DFT results

amorphous In-Ga-Zn oxide (In:Ga:Zn = 1:3:2), Zn atom (bonded to 5 O; to 4 O without the defect; 3.53 Å from the defect) at an O vacancy holding one H (charge +1; as H on metal; the missing O was bonded to 2 Ga and 1 Zn; nearest metals Ga at 1.8 Å, Zn at 2.0 Å, Ga at 2.8 Å, Zn at 3.3 Å and Ga at 3.5 Å) by r²SCAN (remark: such values missed their lab check; a learned potential made the glass; includes a lasting rearrangement of the glass) => ⁶⁷Zn quadrupole coupling C_Q (eQV_zz/h) -17.2 MHz, η_Q 0.36
niobium in place of an tantalum atom in amorphous TaC, mean over sites by r²SCAN (remark: a learned potential made the glass) => Bader charge of Nb 1.38 e, volume of the Bader basin of Nb 13.6 Å³, on-site magnetic moment of Nb 0 μ_B, shortest interatomic distance from Nb 2.19 Å